Relaxed structures from a DFT study of Ag on Ge's site at the 90° Shockley partial in Ge (Fd-3m)

They can include metastable forms and reference structures, such as a clean host or a free molecule. Learned potentials proposed many of the starting structures, and made any amorphous part.

The defect in the dipole's cell (AgGe575, charge -1), relaxed in r2SCAN:
576
Lattice="19.6782 -19.7375 0.0104 21.9969 19.7375 -0.0297 0 0 16.0607" pbc="T T T"
Ge 20.502 -16.854 0.013
Ge 22.783 -16.013 0.012
Ge 15.727 -13.579 0.011
Ge 22.697 -13.554 0.008
Ge 18.047 -12.743 0.012
Ge 24.975 -12.682 0.006
Ge 11.004 -10.314 0.013
Ge 18.021 -10.275 0.008
Ge 24.955 -10.237 0.002
Ge 20.344 -9.45 0.006
Ge 20.38 -6.987 0.007
Ge 15.731 -6.165 0.001
Ge 22.705 -6.158 0.002
Ge 29.592 -6.155 0.013
Ge 8.613 -6.148 0.006
Ge 36.346 -3.812 -0.01
Ge 15.834 -3.693 0.002
Ge 22.817 -3.698 0.003
Ge 29.636 -3.702 0.017
Ge 3.832 -2.876 0.018
Ge 18.208 -2.883 0.001
Ge 25.149 -2.868 -0.01
Ge 18.517 -0.43 0.007
Ge 1.13 0.416 0.029
Ge 28.159 2.825 -0.015
Ge 35.51 2.792 0.002
Ge 7.67 2.923 -0.007
Ge 21.148 2.867 0.001
Ge 14.352 3.02 0.015
Ge 30.587 3.543 0.025
Ge 23.495 3.699 -0.002
Ge 37.812 3.691 -0.005
Ge 16.656 3.762 0.001
Ge 30.641 6.057 0.005
Ge 16.719 6.198 0.003
Ge 23.607 6.161 -0.003
Ge 32.987 6.911 -0.013
Ge 19.025 7.003 -0.004
Ge 25.949 6.972 -0.001
Ge 25.981 9.441 -0.005
Ge 19.049 9.45 -0.002
Ge 14.463 10.254 0.018
Ge 21.352 10.28 -0.01
Ge 28.317 10.251 0.002
Ge 21.318 12.737 -0.012
Ge 28.292 12.732 -0.009
Ge 16.732 13.495 -0.013
Ge 23.622 13.565 -0.014
Ge 23.527 16.025 -0.016
Ge 18.911 16.827 -0.012
Ge 31.96 -2.974 0.148
Ge 3.496 -0.411 0.079
Ge 7.947 0.453 0.07
Ge 14.442 12.686 0.051
Ge 13.916 0.642 0.272
Ge 32.54 -0.664 0.872
Ge 11.597 0.652 1.304
Ge 34.858 -0.651 1.798
Ge 11.037 3.006 1.84
Ge 12.197 -6.088 1.941
Ge 12.233 -3.581 1.873
Ge 8.715 7.077 1.936
Ge 17.044 -16.859 2.02
Ge 19.337 -16.016 2.023
Ge 19.233 -13.558 2.017
Ge 26.124 -13.52 1.997
Ge 14.499 -12.805 2.017
Ge 21.536 -12.729 2.014
Ge 14.5 -10.307 2.009
Ge 21.505 -10.271 2.01
Ge 28.379 -10.238 1.98
Ge 16.839 -9.468 2.018
Ge 30.692 -9.482 1.999
Ge 9.837 -9.446 2.022
Ge 23.808 -9.432 2.011
Ge 30.687 -7.062 2.003
Ge 16.876 -6.987 2.021
Ge 23.84 -6.98 2.01
Ge 9.844 -6.934 2.009
Ge 19.222 -6.172 2.016
Ge 26.15 -6.158 2.001
Ge 5.037 -3.688 2.03
Ge 19.33 -3.704 2.021
Ge 26.242 -3.704 2.005
Ge 35.251 -3.048 2.023
Ge 21.679 -2.875 2.008
Ge 28.555 -2.901 2.038
Ge 7.358 -2.826 2.041
Ge 14.677 -2.82 1.986
Ge 21.938 -0.418 2.005
Ge 28.77 -0.437 1.969
Ge 17.482 0.419 2.035
Ge 24.296 0.414 1.963
Ge 39.376 0.416 1.983
Ge 4.262 2.889 2.013
Ge 17.713 2.876 2.012
Ge 24.637 2.865 2.005
Ge 34.163 3.511 1.999
Ge 20.035 3.702 2.009
Ge 27.026 3.664 2.011
Ge 6.506 3.774 1.979
Ge 13.267 3.902 1.995
Ge 34.154 6.036 1.992
Ge 27.115 6.138 2.006
Ge 20.143 6.159 2.004
Ge 13.295 6.309 2.006
Ge 29.485 6.909 2.03
Ge 15.608 7.03 2.011
Ge 22.462 6.994 2.002
Ge 29.505 9.417 2.008
Ge 15.615 9.456 2.02
Ge 22.499 9.456 2.001
Ge 17.909 10.272 2.007
Ge 24.821 10.282 1.999
Ge 17.876 12.714 2.007
Ge 24.797 12.748 1.997
Ge 20.16 13.551 2
Ge 27.118 13.58 1.997
Ge 20.065 16.001 1.994
Ge 22.34 16.846 1.992
Ge 22.023 19.309 1.999
Ge 32.983 -6.291 2.099
Ge 15.169 -0.386 2.081
Ge 4.669 0.437 2.087
Ge 31.691 2.755 2.108
Ge 32.977 -3.87 2.155
Ge 7.083 -0.353 2.195
Ge 31.056 0.36 2.467
Ge 11.735 -0.355 3.606
Ge 11.131 -2.766 3.909
Ge 38.216 -0.44 3.949
Ge 35.826 0.354 3.854
Ge 9.882 3.859 3.861
Ge 9.87 6.283 3.92
Ge 20.512 -16.85 4.031
Ge 22.79 -16.007 4.031
Ge 15.728 -13.586 4.02
Ge 22.69 -13.556 4.023
Ge 18.048 -12.751 4.022
Ge 24.977 -12.722 4.016
Ge 11.005 -10.311 4.025
Ge 18.023 -10.284 4.02
Ge 24.941 -10.278 4.014
Ge 20.345 -9.459 4.019
Ge 27.233 -9.457 3.997
Ge 13.334 -9.435 4.008
Ge 20.38 -6.997 4.018
Ge 27.238 -7.03 4.008
Ge 13.351 -6.929 3.984
Ge 29.548 -6.297 4.01
Ge 22.7 -6.163 4.017
Ge 8.684 -6.058 4.028
Ge 15.713 -6.134 4.026
Ge 29.571 -3.892 4.023
Ge 15.788 -3.652 4.034
Ge 22.804 -3.706 4.014
Ge 8.671 -3.535 4.022
Ge 3.807 -2.887 4.029
Ge 18.182 -2.867 4.029
Ge 25.126 -2.88 4.011
Ge 3.477 -0.422 4.037
Ge 25.334 -0.421 3.994
Ge 1.15 0.425 4.013
Ge 20.84 0.417 4.039
Ge 27.653 0.379 3.961
Ge 28.15 2.814 4.044
Ge 35.492 2.819 3.98
Ge 14.288 2.911 3.98
Ge 21.151 2.871 4.017
Ge 7.617 3.02 4.014
Ge 16.603 3.706 4.016
Ge 23.497 3.706 4.009
Ge 37.811 3.683 3.988
Ge 16.698 6.157 4.016
Ge 23.613 6.171 4.007
Ge 32.994 6.916 4.009
Ge 19.008 6.978 4.011
Ge 25.956 6.993 4.005
Ge 12.158 7.077 4.012
Ge 19.04 9.428 4.01
Ge 12.153 9.496 4.018
Ge 25.997 9.469 4.004
Ge 14.472 10.236 4.036
Ge 21.342 10.267 4.01
Ge 28.338 10.296 4.005
Ge 21.313 12.724 4.007
Ge 28.339 12.792 4
Ge 16.733 13.508 4.027
Ge 23.614 13.554 4.004
Ge 23.512 16.011 3.999
Ge 18.918 16.841 4.002
Ge 36.358 -3.791 4.052
Ge 18.478 -0.412 4.089
Ge 14.029 0.447 4.062
Ge 30.598 3.576 4.143
Ge 30.636 6.079 4.076
Ge 14.461 12.655 4.069
Ge 31.805 -3.005 4.169
Ge 8.045 0.631 4.3
Ge 31.21 -0.659 4.734
Ge 10.355 0.642 5.342
Ge 28.896 -0.642 5.778
Ge 34.92 -0.46 5.942
Ge 10.917 2.985 5.87
Ge 17.018 -16.865 6.034
Ge 19.32 -16.028 6.037
Ge 19.223 -13.568 6.035
Ge 26.121 -13.506 6.039
Ge 14.551 -12.747 6.027
Ge 21.527 -12.74 6.033
Ge 14.527 -10.268 6.013
Ge 21.494 -10.283 6.03
Ge 28.385 -10.252 6
Ge 23.797 -9.454 6.022
Ge 30.685 -9.455 6.034
Ge 9.836 -9.447 6.034
Ge 16.86 -9.45 6.026
Ge 16.892 -6.98 6.022
Ge 23.82 -7.006 6.026
Ge 30.683 -7.034 6.042
Ge 9.845 -6.941 6.032
Ge 19.235 -6.169 6.025
Ge 26.125 -6.199 6.018
Ge 12.193 -6.094 6.009
Ge 26.184 -3.763 6.024
Ge 5.019 -3.71 6.028
Ge 19.343 -3.707 6.024
Ge 12.221 -3.59 5.984
Ge 28.488 -3.025 6.012
Ge 21.689 -2.874 6.024
Ge 35.18 -2.932 6.021
Ge 7.32 -2.823 6.02
Ge 21.96 -0.42 6.029
Ge 24.285 0.428 6.011
Ge 39.368 0.41 5.957
Ge 4.267 2.902 6.029
Ge 17.697 2.87 6.03
Ge 24.622 2.878 6.022
Ge 13.227 3.747 5.998
Ge 20.028 3.696 6.023
Ge 26.995 3.693 6.023
Ge 34.312 3.657 6.023
Ge 6.516 3.797 6.043
Ge 34.229 6.134 6.012
Ge 13.263 6.194 6.007
Ge 20.139 6.157 6.021
Ge 27.101 6.162 6.018
Ge 15.575 6.98 6.024
Ge 22.462 6.985 6.018
Ge 29.455 6.972 6.043
Ge 8.73 7.053 5.956
Ge 15.601 9.416 6.037
Ge 22.498 9.447 6.017
Ge 29.494 9.456 6.022
Ge 17.902 10.238 6.019
Ge 24.819 10.271 6.015
Ge 17.882 12.679 6.017
Ge 24.791 12.736 6.011
Ge 20.158 13.552 6.013
Ge 27.111 13.56 6.009
Ge 20.076 16.01 6.009
Ge 22.353 16.852 6.009
Ge 22.05 19.319 5.991
Ge 32.988 -6.276 6.074
Ge 32.961 -3.857 6.122
Ge 14.633 -2.816 6.068
Ge 6.801 -0.384 6.13
Ge 4.497 0.433 6.071
Ge 17.307 0.426 6.1
Ge 31.987 2.791 6.122
Ge 14.884 -0.346 6.204
Ge 32.641 0.377 6.377
Ge 10.226 -0.389 7.621
Ge 10.853 -2.803 7.916
Ge 25.478 -0.422 7.949
Ge 27.884 0.353 7.852
Ge 36.029 0.366 7.94
Ge 9.886 3.848 7.912
Ge 20.501 -16.855 8.049
Ge 22.782 -16.015 8.046
Ge 15.733 -13.571 8.043
Ge 22.694 -13.556 8.041
Ge 18.051 -12.739 8.044
Ge 24.972 -12.687 8.038
Ge 11.008 -10.303 8.043
Ge 18.023 -10.271 8.04
Ge 24.95 -10.244 8.034
Ge 13.344 -9.459 8.023
Ge 20.345 -9.449 8.039
Ge 27.251 -9.424 8.009
Ge 13.379 -6.969 8
Ge 20.379 -6.986 8.04
Ge 27.275 -6.984 8.026
Ge 15.733 -6.161 8.033
Ge 22.704 -6.159 8.036
Ge 29.583 -6.182 8.047
Ge 8.615 -6.147 8.039
Ge 36.342 -3.799 8.001
Ge 8.531 -3.669 8.029
Ge 15.835 -3.691 8.034
Ge 22.81 -3.698 8.037
Ge 18.209 -2.882 8.035
Ge 25.141 -2.871 8.031
Ge 18.515 -0.428 8.041
Ge 38.338 -0.439 7.989
Ge 20.849 0.414 8.025
Ge 28.197 2.816 7.982
Ge 35.521 2.809 8.033
Ge 7.67 2.922 8.026
Ge 21.147 2.867 8.033
Ge 14.351 3.021 8.047
Ge 30.614 3.59 8.048
Ge 23.494 3.701 8.034
Ge 37.822 3.699 8.026
Ge 16.655 3.762 8.035
Ge 30.643 6.09 8.024
Ge 16.719 6.198 8.036
Ge 23.606 6.162 8.029
Ge 9.863 6.271 7.966
Ge 32.995 6.928 8.016
Ge 12.16 7.048 8.01
Ge 19.025 7.003 8.03
Ge 25.947 6.976 8.031
Ge 19.05 9.449 8.032
Ge 25.981 9.445 8.027
Ge 12.157 9.472 8.019
Ge 14.467 10.241 8.04
Ge 21.352 10.281 8.024
Ge 28.316 10.258 8.037
Ge 21.32 12.738 8.022
Ge 28.292 12.737 8.025
Ge 16.73 13.503 8.008
Ge 23.623 13.567 8.021
Ge 23.529 16.027 8.021
Ge 18.909 16.832 8.008
Ge 29.623 -3.738 8.057
Ge 3.834 -2.876 8.053
Ge 3.494 -0.412 8.118
Ge 1.127 0.416 8.073
Ge 7.947 0.452 8.103
Ge 14.449 12.667 8.064
Ge 31.944 -3.006 8.164
Ge 13.916 0.643 8.306
Ge 32.46 -0.645 8.617
Ge 11.598 0.652 9.337
Ge 34.749 -0.645 9.749
Ge 12.234 -3.581 9.906
Ge 11.037 3.006 9.872
Ge 26.124 -13.517 10.03
Ge 14.497 -12.805 10.048
Ge 21.535 -12.729 10.047
Ge 14.501 -10.306 10.039
Ge 21.506 -10.271 10.044
Ge 28.38 -10.234 10.014
Ge 30.689 -9.47 10.037
Ge 23.81 -9.43 10.044
Ge 23.844 -6.979 10.044
Ge 30.686 -7.045 10.049
Ge 9.845 -6.935 10.042
Ge 19.224 -6.171 10.05
Ge 26.154 -6.152 10.035
Ge 12.198 -6.088 9.973
Ge 26.257 -3.701 10.04
Ge 35.232 -3.029 10.018
Ge 21.685 -2.875 10.046
Ge 14.678 -2.819 10.018
Ge 21.966 -0.419 10.026
Ge 28.777 -0.427 9.961
Ge 24.338 0.405 9.982
Ge 39.345 0.41 10.032
Ge 4.263 2.891 10.046
Ge 17.714 2.877 10.046
Ge 24.655 2.858 10.026
Ge 34.152 3.513 10.02
Ge 27.049 3.645 10.022
Ge 20.036 3.702 10.042
Ge 6.507 3.776 10.011
Ge 13.266 3.902 10.028
Ge 34.154 6.037 10.018
Ge 27.124 6.125 10.023
Ge 20.144 6.158 10.037
Ge 13.295 6.308 10.04
Ge 15.607 7.034 10.044
Ge 22.464 6.993 10.035
Ge 8.715 7.08 9.969
Ge 29.508 9.415 10.04
Ge 22.5 9.454 10.034
Ge 17.906 10.278 10.037
Ge 24.822 10.28 10.032
Ge 17.869 12.721 10.034
Ge 24.797 12.747 10.031
Ge 20.154 13.556 10.029
Ge 27.118 13.579 10.033
Ge 20.055 16.007 10.022
Ge 22.332 16.849 10.024
Ge 22.003 19.31 10.041
Ge 17.037 -16.862 10.056
Ge 19.332 -16.018 10.057
Ge 19.231 -13.56 10.05
Ge 16.84 -9.467 10.05
Ge 9.839 -9.447 10.055
Ge 16.878 -6.986 10.053
Ge 32.991 -6.309 10.102
Ge 5.037 -3.689 10.065
Ge 19.334 -3.703 10.054
Ge 28.566 -2.882 10.069
Ge 7.358 -2.826 10.074
Ge 15.171 -0.385 10.115
Ge 4.67 0.438 10.122
Ge 17.485 0.42 10.07
Ge 31.701 2.713 10.09
Ge 29.491 6.908 10.06
Ge 15.613 9.462 10.053
Ge 32.985 -3.9 10.166
Ge 7.084 -0.354 10.228
Ge 31.078 0.299 10.321
Ge 11.736 -0.356 11.639
Ge 11.13 -2.767 11.94
Ge 35.692 0.316 11.882
Ge 9.883 3.861 11.893
Ge 24.985 -12.705 12.047
Ge 24.958 -10.255 12.046
Ge 13.332 -9.44 12.039
Ge 27.254 -9.418 12.028
Ge 27.279 -6.977 12.042
Ge 13.352 -6.932 12.016
Ge 29.586 -6.182 12.047
Ge 22.821 -3.704 12.048
Ge 25.146 -2.874 12.047
Ge 25.385 -0.422 12.017
Ge 38.134 -0.447 11.981
Ge 1.144 0.426 12.045
Ge 27.719 0.359 12.022
Ge 35.458 2.795 12.01
Ge 14.289 2.91 12.011
Ge 21.162 2.868 12.045
Ge 7.618 3.022 12.045
Ge 16.602 3.709 12.048
Ge 23.511 3.696 12.034
Ge 37.786 3.666 12.02
Ge 16.697 6.163 12.049
Ge 23.62 6.163 12.036
Ge 9.871 6.286 11.952
Ge 32.991 6.902 12.039
Ge 19.007 6.98 12.042
Ge 25.966 6.978 12.03
Ge 12.158 7.082 12.044
Ge 19.038 9.432 12.039
Ge 26.001 9.457 12.032
Ge 21.341 10.269 12.04
Ge 28.342 10.286 12.04
Ge 21.308 12.726 12.037
Ge 28.34 12.785 12.034
Ge 16.723 13.521 12.05
Ge 23.61 13.554 12.035
Ge 23.505 16.011 12.029
Ge 18.9 16.845 12.028
Ge 20.512 -16.847 12.063
Ge 22.792 -16.001 12.062
Ge 15.715 -13.6 12.051
Ge 22.697 -13.547 12.054
Ge 18.038 -12.758 12.055
Ge 11.006 -10.321 12.057
Ge 18.02 -10.289 12.052
Ge 20.343 -9.46 12.051
Ge 20.384 -6.997 12.051
Ge 22.705 -6.16 12.05
Ge 8.684 -6.061 12.06
Ge 15.713 -6.136 12.057
Ge 36.335 -3.775 12.065
Ge 15.789 -3.652 12.065
Ge 29.687 -3.744 12.066
Ge 8.672 -3.537 12.054
Ge 3.802 -2.886 12.061
Ge 18.185 -2.867 12.061
Ge 31.965 -2.874 12.138
Ge 3.472 -0.422 12.068
Ge 18.494 -0.413 12.117
Ge 14.029 0.446 12.093
Ge 20.866 0.413 12.065
Ge 28.16 2.799 12.061
Ge 30.605 3.521 12.142
Ge 30.646 6.041 12.096
Ge 12.153 9.502 12.05
Ge 14.469 10.248 12.069
Ge 14.451 12.67 12.098
Ge 8.049 0.633 12.33
Ag 31.316 -0.475 12.669
Ge 10.357 0.643 13.373
Ge 29.028 -0.439 13.932
Ge 10.918 2.986 13.9
Ge 14.516 -10.287 14.044
Ge 28.389 -10.24 14.029
Ge 26.153 -6.15 14.048
Ge 12.191 -6.098 14.039
Ge 12.221 -3.592 14.014
Ge 28.563 -2.856 14.044
Ge 7.319 -2.823 14.048
Ge 34.811 -0.502 14.017
Ge 24.319 0.417 14.039
Ge 39.334 0.4 13.976
Ge 13.228 3.747 14.027
Ge 20.033 3.694 14.049
Ge 27.004 3.682 14.047
Ge 27.106 6.149 14.049
Ge 34.203 6.089 14.044
Ge 13.264 6.194 14.035
Ge 20.142 6.156 14.049
Ge 22.466 6.981 14.044
Ge 8.732 7.062 13.985
Ge 22.499 9.444 14.044
Ge 17.898 10.245 14.047
Ge 24.821 10.264 14.042
Ge 17.872 12.686 14.042
Ge 24.791 12.732 14.038
Ge 20.151 13.553 14.042
Ge 27.11 13.558 14.038
Ge 20.061 16.01 14.037
Ge 22.341 16.852 14.037
Ge 22.029 19.318 14.014
Ge 17.007 -16.872 14.062
Ge 19.312 -16.03 14.066
Ge 19.223 -13.569 14.064
Ge 26.124 -13.5 14.068
Ge 14.53 -12.774 14.059
Ge 21.529 -12.735 14.062
Ge 21.502 -10.276 14.06
Ge 9.836 -9.457 14.064
Ge 16.852 -9.46 14.056
Ge 23.808 -9.435 14.052
Ge 30.685 -9.434 14.06
Ge 16.889 -6.987 14.053
Ge 23.844 -6.983 14.056
Ge 30.686 -7.007 14.066
Ge 9.844 -6.948 14.063
Ge 32.989 -6.255 14.116
Ge 19.232 -6.172 14.055
Ge 32.96 -3.83 14.135
Ge 5.018 -3.712 14.056
Ge 19.346 -3.709 14.054
Ge 26.265 -3.705 14.053
Ge 21.695 -2.875 14.053
Ge 35.194 -2.949 14.073
Ge 14.632 -2.818 14.098
Ge 21.984 -0.421 14.061
Ge 4.501 0.436 14.097
Ge 17.314 0.425 14.126
Ge 4.27 2.905 14.058
Ge 17.701 2.87 14.058
Ge 24.632 2.87 14.051
Ge 34.264 3.592 14.057
Ge 6.518 3.801 14.072
Ge 29.467 6.939 14.069
Ge 15.573 6.989 14.056
Ge 15.596 9.428 14.071
Ge 29.499 9.433 14.053
Ge 6.803 -0.383 14.157
Ge 14.888 -0.348 14.233
Ge 31.927 2.677 14.15
Ge 32.513 0.234 14.676
Ge 10.225 -0.389 15.649
Ge 10.852 -2.803 15.945
Ge 27.846 0.375 15.931
Ge 9.886 3.85 15.94
Ge 27.256 -9.412 16.037
Ge 13.376 -6.975 16.03
Ge 25.461 -0.419 16.025
Ge 38.331 -0.447 16.022
Ge 20.851 0.414 16.049
Ge 36.015 0.353 15.962
Ge 9.863 6.273 15.993
Ge 12.161 7.049 16.035
Ge 12.158 9.473 16.04
Ge 13.34 -9.467 16.053
Ge 27.286 -6.969 16.053
Ge 8.53 -3.67 16.056
